SiMe3(NMe2) adsorbed on chlorinated rutile TiO2(110), with 2.6 terminal Cl and 2.6 bridging Cl per nm², molecular adsorbate, areal density 0.87 nm⁻² by r2SCAN+rVV10 (remark: the gap nearly closes, so it's sensitive to the cell and method) -> Bader charge on the adsorbate (net, positive for electron loss) 0.21 e, change in vacuum level on adsorption -0.82 eV
tailed-C7 adsorbed on Rh(111), tailed-C7: a ring of six bare carbon atoms with a seventh on it by rev-vdW-DF2 -> Bader charge on the adsorbate (net) -1.15 e, work function shift on adsorption at 1 adsorbate per 1.01 nm² -0.04 eV, upper end of the adsorbate's harmonic vibrational spectrum 1251 cm⁻¹
RuCp2 adsorbed on hydroxylated bixbyite In2O3(111), with 3.4 bridging OH per nm², molecular adsorbate, areal density 0.56 nm⁻² by r2SCAN+rVV10 -> Bader charge on the adsorbate (net, positive for electron loss) 0.03 e, change in vacuum level on adsorption -0.12 eV
Cl_ad on the Si-terminated Mo₃Si(110) slab already bearing 3.0 C₆H₆ adsorbates per nm², simulation cell of 2.03 nm² in the surface plane by rev-vdW-DF2 -> Bader charge on the adsorbate (net) -0.61 e, change in surface work function after adsorption 0.12 eV, upper end of the adsorbate's harmonic vibrational spectrum 232 cm⁻¹
SiH₂ on Si-terminated HfSi(210) (b < c < a setting) by rev-vdW-DF2 -> Bader charge on the adsorbate (net) -0.42 e, work function shift on adsorption at 1 adsorbate per 1.07 nm² 0.02 eV, upper end of the adsorbate's harmonic vibrational spectrum 2090 cm⁻¹
benzene adsorbed on bare RuO2(110), molecular adsorbate, areal density 0.85 nm⁻² by r2SCAN+rVV10 (remark: the slab's magnetism is unchecked; the slab's magnetism is probably much exaggerated) -> Bader charge on the adsorbate (net, positive for electron loss) 1.02 e, Φ(with adsorbate) − Φ(without adsorbate) -1.01 eV, absolute Hirshfeld spin moment of the adsorbate 0.04 Bohr magnetons
c-[C(C(C)(CH₃))CCC(CH)CHCH] adsorbed on Ru(0001) by rev-vdW-DF2 -> Bader charge on the adsorbate (net) -1.30 e, work function shift on adsorption at 1 adsorbate per 1.59 nm² -0.54 eV, upper end of the adsorbate's harmonic vibrational spectrum 3081 cm⁻¹
adsorbed Mo(C₂H₅)Br₃ on Mo(110) by rev-vdW-DF2 (remark: some starts fell apart, so it may be short-lived) -> Bader charge on the adsorbate (net) -1.38 e, work function shift on adsorption at 1 adsorbate per 1.12 nm² -0.80 eV, upper end of the adsorbate's harmonic vibrational spectrum 3034 cm⁻¹